Computed values

## TiMo2B6 (R-3m)
DFT (r2SCAN) results
density: 6.31 g/cm³
energy above competing phases: 4 meV/atom
cohesive energy: 6.57 eV/atom
states at Fermi level: 0.29 per eV per atom

## NiI4 (No. 12)
r²SCAN+rVV10 results
density: 5.63 g/cm³
cohesive energy: 2.27 eV/atom

## AgScTi2Te6 (No. 162)
r²SCAN+rVV10 results
density: 6.21 g/cm³
energy above competing phases: 25 meV/atom
cohesive energy: 4.07 eV/atom
states at Fermi level: 0.28 per eV per atom

## SnBrF3 (No. 127)
r²SCAN+rVV10 results
density: 4.15 g/cm³
energy above competing phases: 45 meV/atom
cohesive energy: 3.67 eV/atom

## IrBi2 (No. 14)
DFT (r2SCAN) results
density: 13.48 g/cm³
energy above competing phases: -2 meV/atom
cohesive energy: 3.95 eV/atom
states at Fermi level: 0.08 per eV per atom

## K3Sc4S8 (No. 166)
DFT (r2SCAN) results
density: 2.53 g/cm³
energy above competing phases: 54 meV/atom
cohesive energy: 4.76 eV/atom
states at Fermi level: 0.37 per eV per atom

## Cu5Au4O11 (No. 5)
DFT (r2SCAN) results
density: 8.33 g/cm³
cohesive energy: 3.63 eV/atom

## Ba2Mn3Sb2Te2 (No. 115)
DFT (r2SCAN) results
density: 5.57 g/cm³
energy above competing phases: 78 meV/atom
cohesive energy: 3.57 eV/atom

## TiMoAs (No. 189)
DFT (r2SCAN) results
density: 7.82 g/cm³
energy above competing phases: 40 meV/atom
cohesive energy: 5.06 eV/atom
states at Fermi level: 0.35 per eV per atom

## Ca4MnTe5 (No. 166)
DFT (r2SCAN) results
density: 4.58 g/cm³
energy above competing phases: 37 meV/atom
cohesive energy: 3.91 eV/atom

## Cr4CoAs4 (No. 87)
DFT (PBEsol) results
density: 7.62 g/cm³
states at Fermi level: 1.01 per eV per atom

## L21 Co2MnSi
DFT (PBE) results
density: 7.49 g/cm³
cohesive energy: 5.06 eV/atom
states at Fermi level: 0.31 per eV per atom

## V4Ir4Be2Ge3 (No. 160), no spin
DFT (r2SCAN) results
density: 10.50 g/cm³
cohesive energy: 5.60 eV/atom

## GaGeAsSe (No. 164)
r²SCAN+rVV10 results
density: 5.03 g/cm³
energy above competing phases: 22 meV/atom
cohesive energy: 3.57 eV/atom

## BiTeBr (No. 156)
optB86b-vdW results
density: 6.61 g/cm³
energy above competing phases: -39 meV/atom
expt.: density 6.65 g/cm³

## Li3Ga3Te2O12 (No. 3)
DFT (r2SCAN) results
density: 5.08 g/cm³
energy above competing phases: 105 meV/atom
cohesive energy: 4.28 eV/atom